As2CrV in #26 | DFT (r2SCAN) | DOS near E_F (about ±0.2 eV): 0.754 states/eV per atom | shear modulus (VRH average): 96.91 GPa | polycrystalline Young's modulus (Hill): 240.9 GPa | isotropic Poisson ratio (VRH): 0.243 | polycrystalline longitudinal sound velocity: 6.286 km s⁻¹ | transverse wave speed c_T in a polycrystalline solid: 3.662 km s⁻¹
Ni3Pb4Pt2 in #156, at 3 GPa | HSEsol | cell volume per atom: 17.8 Å^3/atom
CoNbTa2Zr2 in #12, +2% strain along [001], no Poisson relaxation | PET-OMAD-S (machine-learned potential) | strain energy: 4.258 meV atom⁻¹ | uniaxial stress (tension positive): 3.701 GPa
As2SSe2 in #12 | rMS-RPBEl | orientationally averaged effective hole mass (harmonic average): 0.442 mₑ | median ħω of optical transitions: 3.038 eV